Simulation summary

When a Si dangling bond (backed by three N) with the Si replaced by B, near the interface of Si3N4 on the polar faces of Al0.25Ga0.75N (5.1 Å into the amorphous Si3N4 from interface 2, the N face, (000-1), of Al0.25Ga0.75N against Si3N4) is calculated with HISS (remark: one site in one model; shallow levels aren't counted), the stable charge across the gap of Al0.25Ga0.75N is 0.00 e.